DFT results

## TiZrGe₂Si₂ (No. 5)
PBEsol results
length of lattice vector a: 5.020 angstrom
b: 8.565 angstrom
length of lattice vector c: 5.081 angstrom
mass density: 5.951 g cm⁻³
avg. NN distance rNN: 2.629 angstrom
angle β between the conventional lattice vectors a and c: 119.5 deg